{"formula": "tetragonal NdZnAsO (101) surface", "sg": "P4/nmm", "xc": "r2SCAN+rVV10", "surface formation energy [J m-2]": 1.11}
{"formula": "tetragonal DyAg₂Al₂ (001) surface", "sg": "P4/nmm", "xc": "r2SCAN", "surface formation energy [J m-2]": 1.29}
{"formula": "orthorhombic EuMnO₃ (100) surface", "sg": "Pnma", "xc": "r2SCAN", "surface formation energy [J m-2]": 1.20}
{"formula": "ThCr2Si2-type ScCo₂Si₂ (104) surface", "case": "without spin polarization", "xc": "r2SCAN", "surface formation energy [J m-2]": 2.09}
{"formula": "ThAu2Cd", "sg": "Fm-3m", "case": "(211) surface", "xc": "r2SCAN", "surface formation energy [J m-2]": 1.15}
{"formula": "cubic Ta₂WOs (111) surface", "sg": "Fm3̄m", "xc": "r2SCAN", "surface formation energy [J m-2]": 3.72}
{"formula": "orthorhombic BaY₂F₈ (013) surface", "sg": "I222", "xc": "r2SCAN", "surface formation energy [J m-2]": 0.44}
{"formula": "Y2(SeO3)2(SeO4)", "sg": "C2/c", "case": "(010) surface", "xc": "r2SCAN", "surface formation energy [J m-2]": 0.29}
{"formula": "tetragonal Gd₂Rh₂Hg (210) surface", "sg": "P4/mbm", "xc": "r2SCAN+rVV10", "surface formation energy [J m-2]": 1.49}
{"formula": "Cu2TcI6", "sg": "P21/c", "case": "(001) surface", "xc": "r2SCAN", "surface formation energy [J m-2]": 0.04}
{"formula": "MgCN2", "sg": "R-3m", "case": "(01-12) surface", "xc": "r2SCAN", "surface formation energy [J m-2]": 0.55}
{"formula": "tetragonal Ru₂Si₃ (103) surface", "xc": "r2SCAN", "remark": "may be polar", "surface formation energy [J m-2]": 2.10}
{"formula": "orthorhombic FeAl₆ (100) surface", "sg": "Cmcm", "case": "without spin polarization", "xc": "r2SCAN", "surface formation energy [J m-2]": 1.30}
{"formula": "tetragonal ordered PbZr₀.₅Ti₀.₅O₃ (211) surface", "sg": "P4mm", "xc": "r2SCAN", "surface formation energy [J m-2]": 0.96}
{"formula": "Co4Pt", "sg": "I4/m", "case": "(231) surface", "xc": "r2SCAN", "surface formation energy [J m-2]": 2.21}
{"formula": "trigonal NdOsCl (0001) surface", "sg": "P3̄m1", "xc": "r2SCAN+rVV10", "surface formation energy [J m-2]": 0.11}